Computed values

compound & case & method & remark & result \\
\hline
am-InGaZnO4 & Zn atom (bonded to 4 O; 3.35 Å from the defect) at interstitial H (charge -1; as H on metal; nearest metals Zn at 1.7 Å, In at 2.1 Å, Zn at 2.9 Å, Ga at 3.0 Å and In at 3.2 Å) & r2SCAN & not checked against measurements; a learned potential made the glass; usually not the lowest form at this charge; includes a lasting rearrangement of the glass; without the cell's charged background, about 0.2 eV higher per unit of positive charge; with the core hole its sign may differ & initial-state contribution to the Zn 1s binding energy shift from the average over Zn atoms in the defect-free film 0.14 eV; initial-state Zn 1s core-level binding energy shift relative to the same atom in the defect-free structure 0.06 eV \\
amorphous In-Zn oxide (In:Zn = 1:5) & Zn atom (bonded to 4 O; 3.96 Å from the defect) at an O vacancy holding two H (charge +2; as one H on metal and a hydroxyl; the missing O was bonded to 1 In and 3 Zn; nearest metals Zn at 1.9 Å, Zn at 2.2 Å, In at 2.3 Å, Zn at 2.8 Å and Zn at 3.1 Å) & r2SCAN & not checked against measurements; a learned potential made the glass; without the cell's charged background, about 0.2 eV higher per unit of positive charge; with the core hole its sign may differ & initial-state contribution to the Zn 1s binding energy shift from the average over Zn atoms in the defect-free film 0.10 eV; initial-state Zn 1s core-level binding energy shift relative to the same atom in the defect-free structure 0.22 eV \\
amorphous In-Ga-Zn oxide (In:Ga:Zn = 2:1:1) & Zn atom (bonded to 3 O; 3.40 Å from the defect) at an O vacancy holding one H (charge -1; as H on metal; the missing O was bonded to 3 In and 1 Zn; nearest metals Zn at 1.9 Å, In at 2.2 Å, In at 2.2 Å, In at 2.8 Å and Zn at 3.5 Å) & r2SCAN & not checked against measurements; a learned potential made the glass; it may ionize in a larger cell; metals trap two of the electrons, and in HSE06 such forms are almost never as stable as charge +1; without the cell's charged background, about 0.2 eV higher per unit of positive charge; with the core hole its sign may differ & initial-state contribution to the Zn 1s binding energy shift from the average over Zn atoms in the defect-free film 0.57 eV; initial-state Zn 1s core-level binding energy shift relative to the same atom in the defect-free structure 0.15 eV \\
amorphous In-Ga-Zn-O (In:Ga:Zn = 1:3:2) & Zn atom (bonded to 4 O; 3.31 Å from the defect) at interstitial H (charge -1; as H on metal; nearest metals Zn at 1.8 Å, In at 1.9 Å, Ga at 2.7 Å, In at 3.2 Å and Ga at 3.2 Å) & r2SCAN & not checked against measurements; a learned potential made the glass; usually not the lowest form at this charge; without the cell's charged background, about 0.2 eV higher per unit of positive charge; with the core hole its sign may differ & initial-state contribution to the Zn 1s binding energy shift from the average over Zn atoms in the defect-free film -0.13 eV; initial-state Zn 1s core-level binding energy shift relative to the same atom in the defect-free structure 0.06 eV \\
amorphous In-Ga-Zn-O (In:Ga:Zn = 1:1:4) & Zn atom (bonded to 4 O; 3.65 Å from the defect) at interstitial H (charge -1; as H on metal; nearest metals Zn at 1.7 Å, Zn at 1.7 Å, In at 2.8 Å, Ga at 3.0 Å and Zn at 3.4 Å) & r2SCAN & not checked against measurements; a learned potential made the glass; usually not the lowest form at this charge; without the cell's charged background, about 0.2 eV higher per unit of positive charge; with the core hole its sign may differ & initial-state contribution to the Zn 1s binding energy shift from the average over Zn atoms in the defect-free film 0.31 eV; initial-state Zn 1s core-level binding energy shift relative to the same atom in the defect-free structure -0.01 eV \\
amorphous In-Ga-Zn-O (In:Ga:Zn = 1:1:2) & Zn atom (bonded to 4 O; 3.93 Å from the defect) at an O vacancy (charge 0; the missing O was bonded to 1 In, 1 Ga and 2 Zn; nearest metals Ga at 1.7 Å, Zn at 1.7 Å, In at 1.8 Å, Zn at 2.3 Å and In at 3.4 Å) & r2SCAN & not checked against measurements; a learned potential made the glass; with the core hole its sign may differ & initial-state contribution to the Zn 1s binding energy shift from the average over Zn atoms in the defect-free film -0.38 eV; initial-state Zn 1s core-level binding energy shift relative to the same atom in the defect-free structure -0.07 eV \\
amorphous In-Zn oxide (In:Zn = 1:3) & Zn atom (neighbours O at 2.00, 2.02, 2.12 and 2.39 Å; H at 1.62 Å; nearest metal Zn at 2.81 Å; 1.62 Å from the defect) at an O vacancy holding two H (charge 0; as two H on metals; the missing O was bonded to 1 In and 3 Zn; nearest metals Zn at 2.1 Å, Zn at 2.1 Å, Zn at 2.3 Å, In at 2.3 Å and Zn at 3.2 Å) & r2SCAN & not checked against measurements; a learned potential made the glass; with the core hole its sign may differ & initial-state contribution to the Zn 1s binding energy shift from the average over Zn atoms in the defect-free film 0.66 eV; initial-state Zn 1s core-level binding energy shift relative to the same atom in the defect-free structure 0.44 eV \\
amorphous In-Ga-Zn-O (In:Ga:Zn = 5:1:6) & Zn atom (bonded to 4 O; to 5 O without the defect; 3.42 Å from the defect) at interstitial H (charge -1; as a hydroxyl; nearest metals Zn at 2.3 Å, In at 2.6 Å, In at 2.8 Å, Zn at 2.9 Å and In at 2.9 Å) & r2SCAN & not checked against measurements; a learned potential made the glass; it may ionize in a larger cell; metals trap two of the electrons, and in HSE06 such forms are almost never as stable as charge +1; without the cell's charged background, about 0.2 eV higher per unit of positive charge; with the core hole its sign may differ & initial-state contribution to the Zn 1s binding energy shift from the average over Zn atoms in the defect-free film 0.40 eV; initial-state Zn 1s core-level binding energy shift relative to the same atom in the defect-free structure 0.30 eV \\
amorphous In-Zn-O with In:Zn = 1:1 & Zn atom (bonded to 5 O; 3.99 Å from the defect) at an O vacancy holding one H (charge +1; as H on metal; the missing O was bonded to 3 In and 1 Zn; nearest metals Zn at 1.9 Å, In at 2.2 Å, In at 2.6 Å, In at 2.7 Å and Zn at 2.7 Å) & r2SCAN & not checked against measurements; a learned potential made the glass; without the cell's charged background, about 0.2 eV higher per unit of positive charge; with the core hole its sign may differ & initial-state contribution to the Zn 1s binding energy shift from the average over Zn atoms in the defect-free film -0.28 eV; initial-state Zn 1s core-level binding energy shift relative to the same atom in the defect-free structure -0.03 eV \\
amorphous In-Ga-Zn-O (In:Ga:Zn = 2:1:2) & Zn atom (bonded to 4 O; 3.07 Å from the defect) at an O vacancy holding two H (charge 0; as two H on metals; the missing O was bonded to 2 In and 2 Zn; nearest metals In at 2.2 Å, In at 2.2 Å, Zn at 2.6 Å, Zn at 3.1 Å and In at 3.7 Å) & r2SCAN & not checked against measurements; a learned potential made the glass; with the core hole its sign may differ & initial-state contribution to the Zn 1s binding energy shift from the average over Zn atoms in the defect-free film 0.12 eV; initial-state Zn 1s core-level binding energy shift relative to the same atom in the defect-free structure 0.26 eV \\
amorphous Ga-Zn-O with Ga:Zn = 2:1 & Zn atom (bonded to 4 O; to 5 O without the defect; 3.15 Å from the defect) at an O vacancy holding one H (charge -1; as H on metal; the missing O was bonded to 3 Ga; nearest metals Ga at 1.9 Å, Ga at 1.9 Å, Ga at 2.3 Å, Zn at 3.2 Å and Ga at 3.3 Å) & r2SCAN & not checked against measurements; a learned potential made the glass; metals trap two of the electrons, and in HSE06 such forms are almost never as stable as charge +1; without the cell's charged background, about 0.2 eV higher per unit of positive charge; with the core hole its sign may differ & initial-state contribution to the Zn 1s binding energy shift from the average over Zn atoms in the defect-free film 0.20 eV; initial-state Zn 1s core-level binding energy shift relative to the same atom in the defect-free structure 0.37 eV \\
amorphous In-Ga-Zn oxide (In:Ga:Zn = 3:1:2) & Zn atom (bonded to 4 O; 2.46 Å from the defect) at interstitial H (charge -1; as a hydroxyl; nearest metals Zn at 2.5 Å, Ga at 2.9 Å, In at 2.9 Å, Ga at 2.9 Å and In at 3.0 Å) & r2SCAN & not checked against measurements; a learned potential made the glass; it may ionize in a larger cell; metals trap two of the electrons, and in HSE06 such forms are almost never as stable as charge +1; without the cell's charged background, about 0.2 eV higher per unit of positive charge; with the core hole its sign may differ & initial-state contribution to the Zn 1s binding energy shift from the average over Zn atoms in the defect-free film 0.62 eV; initial-state Zn 1s core-level binding energy shift relative to the same atom in the defect-free structure 0.51 eV \\
amorphous In-Zn-O with In:Zn = 5:1 & Zn atom (neighbours O at 1.93, 1.94, 2.02 and 2.04 Å; nearest metal In at 3.08 Å), defect-free, melt-quenched sample 1 & r2SCAN & not checked against measurements; a learned potential made the glass & initial-state contribution to the Zn 1s binding energy shift from the average over Zn atoms in the defect-free film 0.18 eV \\
amorphous In-Ga-Zn-O (In:Ga:Zn = 2:2:1) & Zn atom (bonded to 4 O; 2.32 Å from the defect) at interstitial H (charge +1; as a hydroxyl; nearest metals Zn at 2.3 Å, Zn at 2.5 Å, In at 2.7 Å, Ga at 2.9 Å and Ga at 3.0 Å) & r2SCAN & not checked against measurements; a learned potential made the glass; includes a lasting rearrangement of the glass; without the cell's charged background, about 0.2 eV higher per unit of positive charge; with the core hole its sign may differ & initial-state contribution to the Zn 1s binding energy shift from the average over Zn atoms in the defect-free film -0.26 eV; initial-state Zn 1s core-level binding energy shift relative to the same atom in the defect-free structure 0.13 eV \\
amorphous In-Ga-Zn-O (In:Ga:Zn = 4:2:3) & Zn atom (bonded to 5 O; to 4 O without the defect; 2.40 Å from the defect) at interstitial H (charge -1; as a hydroxyl; nearest metals Zn at 2.4 Å, Zn at 2.4 Å, Ga at 2.5 Å, Zn at 2.6 Å and Ga at 2.8 Å) & r2SCAN & not checked against measurements; a learned potential made the glass; it may ionize in a larger cell; metals trap two of the electrons, and in HSE06 such forms are almost never as stable as charge +1; without the cell's charged background, about 0.2 eV higher per unit of positive charge; with the core hole its sign may differ & initial-state contribution to the Zn 1s binding energy shift from the average over Zn atoms in the defect-free film 0.23 eV; initial-state Zn 1s core-level binding energy shift relative to the same atom in the defect-free structure -0.49 eV \\
amorphous In-Ga-Zn-O (In:Ga:Zn = 1:3:6) & Zn atom (neighbours O at 1.94, 1.94, 2.00 and 2.09 Å; nearest metal Zn at 2.79 Å), defect-free, melt-quenched sample 3 & r2SCAN & not checked against measurements; a learned potential made the glass & initial-state contribution to the Zn 1s binding energy shift from the average over Zn atoms in the defect-free film 0.03 eV \\
amorphous In-Ga-Zn-O (In:Ga:Zn = 5:1:3) & Zn atom (bonded to 4 O; 3.24 Å from the defect) at an O vacancy (charge 0; the missing O was bonded to 1 Ga and 2 Zn; nearest metals Ga at 1.6 Å, Zn at 1.7 Å, Zn at 1.7 Å, Zn at 3.0 Å and Zn at 3.2 Å) & r2SCAN & not checked against measurements; a learned potential made the glass; with the core hole its sign may differ & initial-state contribution to the Zn 1s binding energy shift from the average over Zn atoms in the defect-free film 0.38 eV; initial-state Zn 1s core-level binding energy shift relative to the same atom in the defect-free structure -0.03 eV \\
amorphous In-Ga-Zn-O (In:Ga:Zn = 4:1:1) & Zn atom (bonded to 4 O; to 5 O without the defect; 3.49 Å from the defect) at interstitial H (charge -1; as H on metal; nearest metals In at 1.8 Å, In at 2.5 Å, In at 2.9 Å, Zn at 3.3 Å and Zn at 3.5 Å) & r2SCAN & not checked against measurements; a learned potential made the glass; usually not the lowest form at this charge; includes a lasting rearrangement of the glass; without the cell's charged background, about 0.2 eV higher per unit of positive charge; with the core hole its sign may differ & initial-state contribution to the Zn 1s binding energy shift from the average over Zn atoms in the defect-free film 0.13 eV; initial-state Zn 1s core-level binding energy shift relative to the same atom in the defect-free structure -0.39 eV \\
amorphous Ga-Zn-O with Ga:Zn = 1:1 & Zn atom (bonded to 4 O; 2.92 Å from the defect) at an O vacancy holding two H (charge 0; as two H on metals; the missing O was bonded to 2 Ga and 1 Zn; nearest metals Ga at 1.8 Å, Zn at 1.9 Å, Ga at 2.2 Å, Zn at 3.2 Å and Ga at 3.2 Å) & r2SCAN & not checked against measurements; a learned potential made the glass; with the core hole its sign may differ & initial-state contribution to the Zn 1s binding energy shift from the average over Zn atoms in the defect-free film -0.16 eV; initial-state Zn 1s core-level binding energy shift relative to the same atom in the defect-free structure 0.02 eV \\
amorphous Ga-Zn-O with Ga:Zn = 1:5 & Zn atom (bonded to 4 O; 3.64 Å from the defect) at an O vacancy holding two H (charge 0; as two H on metals; the missing O was bonded to 2 Ga and 1 Zn; nearest metals Ga at 1.7 Å, Zn at 1.9 Å, Ga at 2.9 Å, Zn at 3.4 Å and Zn at 3.6 Å) & r2SCAN & not checked against measurements; a learned potential made the glass; includes a lasting rearrangement of the glass; with the core hole its sign may differ & initial-state contribution to the Zn 1s binding energy shift from the average over Zn atoms in the defect-free film 0.19 eV; initial-state Zn 1s core-level binding energy shift relative to the same atom in the defect-free structure 0.04 eV \\